DFT results

amorphous SiO2 film surface with an areal OH density of 4.1/nm², reaction O-[C3H9Si]* + Ru(EtCp)2 → O-Ru(EtCp)* + [C3H9Si]EtCp (Ru(EtCp)2 = bis(ethylcyclopentadienyl)ruthenium) at a full inhibitor layer of (diethylamino)trimethylsilane (bound by SiMe3(NEt2) + H* → SiC3H9* + C4H11N; 2.8 per nm²), less one molecule per cell,, 1.45 nm² cell, gas at 10 Pa | transition-state theory on r²SCAN+rVV10 (remark: not checked against measurements; a higher saddle may lie on the way; from a constrained structure, not a true saddle; one patch of a glass that a learned potential made; the slab has a lower form; with estimated vibrations) | log10 of the net rate per site in s⁻¹, ignoring competing reactions (150 °C) -41.2 | log10 of the net rate per site in s⁻¹, ignoring competing reactions (250 °C) -33.9 | log10 of the net rate per site in s⁻¹, ignoring competing reactions (350 °C) -29.0